interstitial H in amorphous InGaZnO4, charge -1, with H bonded to Zn at 1.67 Å, Zn at 1.73 Å, and 2.47 Å from the nearest O | r2SCAN (remark: a learned potential made the glass; this method's wavenumbers just missed their lab check) | highest harmonic vibrational frequency of H: 1569 cm^-1 | QTAIM charge of H: -0.43 e